Computed values

Task: estimate the PET-OMAD-S (machine-learned potential) result for Y7GaN8 [P-6m2].
Answer: wavenumber of the lowest-lying optical phonon at the Brillouin zone centre (negative if imaginary) 69.45 cm-1